Computed values

compound  symmetry  method  remark  result  experimental value
KCoO2  I-42d  HSE06  -  computed minimum direct band gap 2.81 eV; mass density 3.59 g/cm^3; signed distance to the hull of all other phases (positive above) 16 meV/atom  KCoO2 (tetragonal, P4/nmm): density 3.65 g/cm³ (powder, directly measured, not X-ray density)
Er(OH)Se  Pnma  r2SCAN+rVV10  4f levels left out  computed minimum direct band gap 2.75 eV  -
NiCr₃O₆  R3  r2SCAN+U  -  computed minimum direct band gap 0.24 eV  -
Cu₂NiO₄  C2/c  r2SCAN+U  -  computed minimum direct band gap 0.59 eV  -
VMoF₈  P2₁/c  r2SCAN+U+rVV10  -  computed minimum direct band gap 0.71 eV  -
Fr₂RbSb  F-43m  HSE06  -  computed minimum direct band gap 1.19 eV  -
Ba₃TiN₃  P6₃/m  r2SCAN  -  computed minimum direct band gap 0.67 eV; computed E_gap with SO coupling 0.61 eV  -
K₂La₄Al₃Nb₂WO₁₈  P-3  HSE06  -  computed minimum direct band gap 1.24 eV; mass density 6.41 g/cm^3; signed distance to the hull of all other phases (positive above) 70 meV/atom  -